Computed values

Crystal, Space group, System, Functional, Result
Hf4Ga2BC, R3m, 1 + 1 superlattice, r2SCAN+SOC, density of states within about 0.4 eV of the Fermi level 0.508 states/eV per atom
TiNbCoNiCu2, P-3m1, 2 + 2 superlattice, BEEF-vdW, theoretical band gap 0.00 eV
Fe3Hf2As2, "R3m, rhombohedral", -, MACE-MPA-0+D3(BJ) (machine-learned potential), volume 14.0 Å³ per atom
BiInMnZr3Hf3, "P3, trigonal", superlattice period 2 + 2, revTPSS, density of states within about 0.4 eV of the Fermi level 1.013 states/eV per atom